| crystal | space group | system | theory | result |
|---|---|---|---|---|
| Al$_{7}$As$_{4}$Sb$_{3}$ | No. 146 | +1.6% strain applied along the [0001] axis | DD-RSH-CAM | calculated lowest direct bandgap 2.307 eV |
| ordered Rb$_{0.5}$K$_{0.5}$HI$_{2}$ | No. 79 | - | HSE06 | theoretical density 3.479 g cm⁻³; mean nearest-neighbour (NN) spacing 2.378 Å; lattice constant a 8.150 Å; lattice parameter c 27.34 Å |